[DFT (r2SCAN)] MnFeSb in Pnma: calculated band gap with SOC = 0.00 eV
[DFT (r2SCAN)] LiPtGa2 in Fm-3m: calculated band gap with SOC = 0.00 eV
[DFT (r2SCAN)] MgPtAl3 in P21/m: calculated band gap with SOC = 0.00 eV
[hybrid DFT (HSE06)] Ga4BiAs3 in Amm2: calculated band gap with SOC = 0.00 eV
[DFT (r2SCAN)] Mn2Pu5S12 in C2/m: calculated band gap with SOC = 0.00 eV
[DFT (r2SCAN)] Pt5Cu2Sn in Pbam: calculated band gap with SOC = 0.00 eV
[DFT (r2SCAN)] Sc2HfAl in P4/mmm: calculated band gap with SOC = 0.00 eV
[DFT (r2SCAN)] TiPd2Bi in P4/mmm: calculated band gap with SOC = 0.00 eV
[DFT (r2SCAN)] BaAu2As2 in C2/m: calculated band gap with SOC = 0.00 eV
[hybrid DFT (HSE06)] BiNiSe in P213: calculated band gap with SOC = 0.00 eV
[r²SCAN+rVV10] Sr2PdCuSb2 in P-6m2: calculated band gap with SOC = 0.00 eV
[r²SCAN+rVV10] Na3NpSn2Se6 in C2/m: calculated band gap with SOC = 0.00 eV